Simulation summary

Q: What does RPBE on rescaled rev-vdW-DF2 geometries give for substitutional As on the Rh site 0.5 Å below the Si-terminated (011) surface of MnP-type RhSi (indexed with b < a < c, As off-site after relaxation) (remark: the same calculation in rev-vdW-DF2 missed its lab check on pure metals; metastable, as the impurity lies lower away from the site)?
A: The energy change on replacing one rhodium atom with arsenic drawn from gaseous AsH$_{3}$ less 3/2 H$_{2}$, the removed atom going to solid rhodium is 1.30 eV.